First-principles data

When the C-H pair (interstitial C and interstitial H) in Mo (molybdenum) (Im-3m, #229) (108-site cell, pair separation 2.43 Å, 2 common host neighbours, C with 6 and H with 4 Mo neighbours) is calculated with RPBE on rescaled r2SCAN geometries (remark: not checked against measurements; the interaction reaches far, so further shells and periodic images may matter), the binding energy (positive if they attract) is -0.002 eV.